crystal; method; remark; BDE at 0 K [eV]
gas-phase dissociation HfCp(NH2)3 → HfCp(NH2)2 + NH2; B2GP-PLYP-D3(BJ)//ωB97X-D3(BJ); not checked against measurements; 4.39
gas-phase dissociation AsH2(OtBu) → AsH2 + OtBu; B2GP-PLYP-D3(BJ)//ωB97X-D3(BJ); not checked against measurements; 2.85
dissociation of IrCl(CO)2 into Ir(CO)2 and Cl in the gas phase; r2SCAN-D4//ωB97X-D3(BJ); "not checked against measurements; includes a large, rough spin-orbit shift"; 4.18
gas-phase dissociation AlH(NMe2) → AlH + NMe2; CCSD(T)//ωB97X-D3(BJ); not checked against measurements; 2.51